Crystal  Symmetry  System  Theory  Result  observed
Zr₃CaC₂N₂  R-3m  -  r2SCAN  density 5.75 g/cm^3; energy relative to competing phases 22 meV atom⁻¹; cohesive energy 6.86 eV/atom; density of states at the Fermi level 0.09 per eV per atom  -
Cr₂AlCoCa₂O₈  P2₁/c  -  r2SCAN  mean atomic volume 9.8 Å3/atom  -
InAg₃₂Li₇F₄₀ (100)  P-4  -  r2SCAN  surface energy per unit area 0.51 J/m2  -
Co₃W₂Si Laves phase (11-22)  -  no spin  PBEsol  surface energy per unit area 3.22 J/m2  -
SnHfLu₂S₆  C2/m  -  r2SCAN+rVV10  theoretical bandgap energy 1.49 eV  -
SnPbV₂Ti₇C₈  P3m1  -  r2SCAN  mean atomic volume 11.8 Å3/atom  -
Al₂ZnTe₄  I-4  -  r2SCAN+rVV10  density 4.88 g/cm^3; energy relative to competing phases -23 meV atom⁻¹; cohesive energy 3.28 eV/atom  density = 4.95 g/cm³ (defect chalcopyrite, structure uncertain)
CaSiO₃ perovskite  I4/mcm  O-site N  r2SCAN, against HSE06's band edges  defect donor level below the conduction band edge 4.68 eV; acceptor level above the VBM 2.02 eV; depth of the deepest energy level introduced by nitrogen 2.02 eV  -